Calculations on an O atom (neighbours In at 2.10 Å (which has 5 O), In at 2.13 Å (6 O), In at 2.25 Å (6 O), In at 2.42 Å (5 O); 3.06 Å from the defect) at an O vacancy with one H 3.6 Å away (charge 0; as H on metal; the missing O was bonded to 4 In; the metals nearest to the vacant site are In at 2.0 Å, In at 2.2 Å, In at 2.4 Å, In at 2.5 Å and In at 3.5 Å) in amorphous InZnO_x (In/Zn = 5/1) with LAK on r²SCAN geometries (remark: not checked against measurements; a learned potential made the glass; it may ionize in a larger cell; this form is never the stable one in HSE06) yield a Fermi contact coupling A_iso of ¹⁷O of -44.7 MHz, a smallest-magnitude principal value of the ¹⁷O hyperfine tensor of -37.5 MHz, an intermediate-magnitude principal value of the ¹⁷O hyperfine tensor of -37.7 MHz and a largest-magnitude principal component of the oxygen-17 hyperfine interaction of -58.9 MHz.
Calculations on an O atom (neighbours Zn at 1.89 Å (which has 4 O), Zn at 1.91 Å (4 O), In at 2.19 Å (6 O), Zn at 2.45 Å (5 O); 3.4 Å from the defect) at an O vacancy holding one H (charge 0; as H on metal; the missing O was bonded to 1 In and 2 Zn; nearest metals Zn at 1.9 Å, In at 2.2 Å, Zn at 2.2 Å, In at 2.8 Å and Zn at 3.1 Å) in amorphous In-Ga-Zn oxide (In:Ga:Zn = 2:1:3) with DFT-r2SCAN (remark: not checked against measurements; a learned potential made the glass; it may ionize in a larger cell; this form is never the stable one in HSE06) yield a Fermi contact coupling A_iso of ¹⁷O of -29.3 MHz, a smallest-magnitude principal value of the ¹⁷O hyperfine tensor of -22.0 MHz, an intermediate-magnitude principal value of the ¹⁷O hyperfine tensor of -22.1 MHz and a largest-magnitude principal component of the oxygen-17 hyperfine interaction of -43.9 MHz.
Calculations on an O atom (neighbours In at 2.06 Å (which has 6 O), In at 2.07 Å (6 O), In at 2.14 Å (4 O); 3.14 Å from the defect) at an O vacancy with one H 3.4 Å away (charge 0; as H on metal; the missing O was bonded to 2 In and 1 Ga; the metals nearest to the vacant site are In at 2.0 Å, In at 2.1 Å, In at 3.4 Å, In at 3.5 Å and In at 3.7 Å) in amorphous InGaO_x (In/Ga = 3/1) with LAK on r²SCAN geometries (remark: not checked against measurements; a learned potential made the glass; this form is never the stable one in HSE06) yield a Fermi contact coupling A_iso of ¹⁷O of -61.1 MHz, a smallest-magnitude principal value of the ¹⁷O hyperfine tensor of -46.6 MHz, an intermediate-magnitude principal value of the ¹⁷O hyperfine tensor of -47.0 MHz and a largest-magnitude principal component of the oxygen-17 hyperfine interaction of -89.8 MHz.
Calculations on an O atom (neighbours Zn at 1.96 Å (which has 4 O), In at 2.09 Å (5 O), Zn at 2.12 Å (5 O), In at 2.19 Å (4 O); 3.59 Å from the defect) at an O vacancy holding one H (charge 0; as H on metal; the missing O was bonded to 3 In; nearest metals In at 2.1 Å, In at 2.2 Å, In at 2.8 Å, In at 3.5 Å and Zn at 3.6 Å) in amorphous InZnO_x (In/Zn = 1/5) with DFT-r2SCAN (remark: not checked against measurements; a learned potential made the glass; it may ionize in a larger cell; this form is never the stable one in HSE06) yield a Fermi contact coupling A_iso of ¹⁷O of -50.5 MHz, a smallest-magnitude principal value of the ¹⁷O hyperfine tensor of -40.4 MHz, an intermediate-magnitude principal value of the ¹⁷O hyperfine tensor of -40.8 MHz and a largest-magnitude principal component of the oxygen-17 hyperfine interaction of -70.1 MHz.
Calculations on an O atom (neighbours Ga at 1.87 Å (which has 4 O), Ga at 1.88 Å (2 O), Zn at 1.98 Å (4 O); 2.81 Å from the defect) at an O vacancy with one H 2.8 Å away (charge 0; as H on metal; the missing O was bonded to 2 In and 1 Ga; the metals nearest to the vacant site are Ga at 1.8 Å, Ga at 2.3 Å, In at 2.4 Å, Zn at 2.5 Å and In at 2.9 Å) in a-In–Ga–Zn–O with cation ratio In:Ga:Zn = 4:2:3 with LAK on r²SCAN geometries (remark: not checked against measurements; a learned potential made the glass; it may ionize in a larger cell; this form is never the stable one in HSE06) yield a Fermi contact coupling A_iso of ¹⁷O of -60.3 MHz, a smallest-magnitude principal value of the ¹⁷O hyperfine tensor of -50.8 MHz, an intermediate-magnitude principal value of the ¹⁷O hyperfine tensor of -51.2 MHz and a largest-magnitude principal component of the oxygen-17 hyperfine interaction of -78.7 MHz.
With DFT-r2SCAN, we obtain for an O atom (neighbours Ga at 1.90 Å (which has 3 O), In at 2.16 Å (6 O), In at 2.20 Å (5 O); 4.43 Å from the defect) at an O vacancy holding one H (charge 0; as H on metal; the missing O was bonded to 1 In and 2 Ga; nearest metals Ga at 1.8 Å, In at 2.1 Å, Ga at 2.8 Å, In at 3.5 Å and Ga at 3.7 Å) in amorphous InGaO_x (In/Ga = 1/1) (remark: not checked against measurements; a learned potential made the glass; it may ionize in a larger cell; this form is never the stable one in HSE06) a Fermi contact coupling A_iso of ¹⁷O of -63.6 MHz, a smallest-magnitude principal value of the ¹⁷O hyperfine tensor of -51.9 MHz, an intermediate-magnitude principal value of the ¹⁷O hyperfine tensor of -52.2 MHz and a largest-magnitude principal component of the oxygen-17 hyperfine interaction of -86.7 MHz.
With DFT-r2SCAN, we obtain for an O atom (neighbours Ga at 1.86 Å (which has 4 O), Ga at 1.89 Å (4 O), Ga at 2.00 Å (4 O); 2.62 Å from the defect) at an O vacancy (charge +1; the missing O was bonded to 2 Ga and 1 Zn; nearest metals Ga at 1.6 Å, Zn at 1.8 Å, Ga at 3.1 Å, Zn at 3.3 Å and Ga at 3.5 Å) in amorphous GaZnO_x (Ga/Zn = 2/1) (remark: not checked against measurements; a learned potential made the glass; this form is never the stable one in HSE06) a Fermi contact coupling A_iso of ¹⁷O of -86.0 MHz, a smallest-magnitude principal value of the ¹⁷O hyperfine tensor of -79.0 MHz, an intermediate-magnitude principal value of the ¹⁷O hyperfine tensor of -79.0 MHz and a largest-magnitude principal component of the oxygen-17 hyperfine interaction of -99.0 MHz.
Calculations on an O atom (neighbours Ga at 1.80 Å (which has 3 O), Ga at 1.81 Å (4 O); 3.23 Å from the defect) at an O vacancy holding one H (charge 0; as H on metal; the missing O was bonded to 2 In, 1 Ga and 1 Zn; nearest metals In at 2.0 Å, Zn at 2.2 Å, Ga at 2.4 Å, In at 2.9 Å and Ga at 3.5 Å) in a-In–Ga–Zn–O with cation ratio In:Ga:Zn = 2:3:1 with LAK on r²SCAN geometries (remark: not checked against measurements; a learned potential made the glass; it may ionize in a larger cell; this form is never the stable one in HSE06) yield a Fermi contact coupling A_iso of ¹⁷O of -31.0 MHz, a smallest-magnitude principal value of the ¹⁷O hyperfine tensor of -20.3 MHz, an intermediate-magnitude principal value of the ¹⁷O hyperfine tensor of -20.6 MHz and a largest-magnitude principal component of the oxygen-17 hyperfine interaction of -52.1 MHz.
Calculations on an O atom (neighbours Zn at 2.04 Å (which has 5 O), Zn at 2.06 Å (4 O), In at 2.08 Å (4 O), In at 2.33 Å (6 O); 2.31 Å from the defect) at an O vacancy with one H 4.3 Å away (charge 0; as H on metal; the missing O was bonded to 2 In and 2 Zn; the metals nearest to the vacant site are Zn at 1.9 Å, In at 2.1 Å, Zn at 2.2 Å, Zn at 2.6 Å and Zn at 3.2 Å) in a-In–Ga–Zn–O with cation ratio In:Ga:Zn = 1:1:2 with HSE06 on r²SCAN geometries (remark: not checked against measurements; a learned potential made the glass; it may ionize in a larger cell; this form is never the stable one in HSE06) yield a Fermi contact coupling A_iso of ¹⁷O of -44.6 MHz, a smallest-magnitude principal value of the ¹⁷O hyperfine tensor of -34.2 MHz, an intermediate-magnitude principal value of the ¹⁷O hyperfine tensor of -34.7 MHz and a largest-magnitude principal component of the oxygen-17 hyperfine interaction of -65.0 MHz.
Calculations on an O atom (neighbours Ga at 1.85 Å (which has 4 O), Ga at 1.86 Å (4 O), Zn at 1.95 Å (3 O); 4.87 Å from the defect) at an O vacancy holding one H (charge 0; as H on metal; the missing O was bonded to 1 In and 3 Zn; nearest metals Zn at 1.8 Å, Zn at 1.9 Å, In at 2.1 Å, Zn at 2.3 Å and Zn at 3.4 Å) in a-InGaZnO4 (low density, 4.75 g/cc) with DFT-r2SCAN (remark: not checked against measurements; a learned potential made the glass; this form is never the stable one in HSE06) yield a Fermi contact coupling A_iso of ¹⁷O of -66.6 MHz, a smallest-magnitude principal value of the ¹⁷O hyperfine tensor of -57.4 MHz, an intermediate-magnitude principal value of the ¹⁷O hyperfine tensor of -57.5 MHz and a largest-magnitude principal component of the oxygen-17 hyperfine interaction of -84.9 MHz.
With LAK on r²SCAN geometries, we obtain for an O atom (neighbours Ga at 1.90 Å (which has 3 O), Ga at 1.95 Å (4 O), Zn at 1.99 Å (4 O), Zn at 2.15 Å (4 O); 1.58 Å from the defect) at an O vacancy (charge +1; the missing O was bonded to 2 Ga and 1 Zn; nearest metals Ga at 1.6 Å, Ga at 2.0 Å, Zn at 2.4 Å, Zn at 3.1 Å and Zn at 3.2 Å) in amorphous GaZnO_x (Ga/Zn = 1/1) (remark: not checked against measurements; a learned potential made the glass; this form is never the stable one in HSE06) a Fermi contact coupling A_iso of ¹⁷O of -49.6 MHz, a smallest-magnitude principal value of the ¹⁷O hyperfine tensor of -39.7 MHz, an intermediate-magnitude principal value of the ¹⁷O hyperfine tensor of -40.0 MHz and a largest-magnitude principal component of the oxygen-17 hyperfine interaction of -69.0 MHz.